First-principles data

formula  functional  transition-state Hf–N bond length for the bond being broken [Å]  ν_imag of the transition state (magnitude, slab frozen) [cm⁻¹]  q_Bader(ads) at the TS [e]  ZPVE correction to the forward barrier height [eV]
reaction Hf(N(CH3)2)(NH2)(Cp)* → Hf(N(CH3)2)(Cp)* + NH2* on Hf/N-terminated HfN(100)  rev-vdW-DF2  3.31  194  -0.64  -0.04